DFT results

At the DD-RSH-CAM level, a Nb dopant on a Ge site in zincblende Ge₀.₅Si₀.₅ in F4̄3m (remark: less sure for a partly filled d or f shell; a charge may not be stable) shows a (+/0) charge transition level above the VBM of 0.18 eV, a donor ionization energy (+/0) of 0.83 eV, an acceptor ionization energy (0/−) of 0.33 eV and a (0/−) charge transition level below the CBM of 0.68 eV.
According to DD-RSH-CAM, an As dopant on a Dy site in cubic Dy₂O₃ (at the 8a Wyckoff position with 6 O nearest neighbours, average distance 2.28 Å) (remark: the host's gap may be too wide; 4f levels left out) has a (2+/0) charge transition level above the VBM of 3.75 eV, a (2+/0) charge transition level below the CBM of 2.99 eV, a (0/2−) charge transition level above the VBM of 5.56 eV and a (0/2−) charge transition level below the CBM of 1.18 eV.